Computed values

| Formula | Symmetry | Case | Method | Remark | Result |
|---|---|---|---|---|---|
| tetragonal Sn₄SbAs₂ | No. 121 | (101)-oriented surface, 15.7 Å film | r²SCAN-L | - | DOS within ~0.2 eV of E_F 0.385 states/eV per atom |
| InGa2As3 | P1 | neutral As vacancy (site 3 of 4), 36-atom cell | r²SCAN | - | average outward breathing displacement of the defect's nearest neighbours -0.202 angstrom; largest displacement of a host atom 0.913 angstrom |
| Ti₃Ga | - | (111)-oriented film, about 9 Å thick, with Zn for the outermost Ga | r²SCAN | - | magnetic moment per atom 0.2 μB per atom |
| orthorhombic Mg₂ZnSSe₂ | No. 36 | - | rev-vdW-DF2 | doubtful: it includes the strain energy of another functional's geometry | enthalpy of formation -1.1 eV per atom |
| trigonal Sr₃TaGa₂O₉ | No. 164 | Ge substitutional on Ga (Ge_Ga), 1 in 4 | SCAN+rVV10 | - | DOS within ~0.4 eV of E_F 0.326 states/eV per atom |
| Hf2Ti2Al3 | Cmmm | neutral Al vacancy, 28-atom cell, from the pure elements | HSE | doubtful: it includes the strain energy of another functional's geometry | formation enthalpy 2.9 eV |
| monoclinic Ca₃Ga₅ | No. 11 | neutral missing Ca atom (v_Ca) (next to 4 Ca and 11 Ga), 32-atom cell, Ga-rich | r²SCAN | - | formation enthalpy 0.9 eV |
| orthorhombic KH₂N | No. 18 | neutral missing H atom (v_H), 32-atom cell | HSE | doubtful: the result may have an error that comes from the set-up or the analysis | maximum site-projected spin moment 0.290 μ_B |